Computed values

| formula | symmetry | case | functional | result |
|---|---|---|---|---|
| Ba2BiInO6 | Fm-3m | (110) surface, ending in half a plane of O over Ba2BiInO2 | r²SCAN | tensile surface stress averaged over directions 0.1 N/m |
| Ag3NSeO3 | R3c | (11-20) surface, ending in Ag over O, from the bulk band edges | HSE | ionization energy 6.04 eV |
| BaY2NiO5 | Immm, No. 71 | (010) slab, terminated by 2 O over BaY2NiO | r²SCAN+U | moment within spheres of topmost atoms (Ni) 1.57 μB |
| α-quartz SiO2 | - | aluminum atom occupying a silicon lattice site complexed with a hydrogen interstitial defect | HSE | binding energy (positive if they attract) (Al_Si(0) + H_i(+1) → Al_Si–H_i(+1)) 0.64 eV; binding energy (positive if they attract) (Al_Si(-1) + H_i(+1) → Al_Si–H_i(0)) 1.79 eV |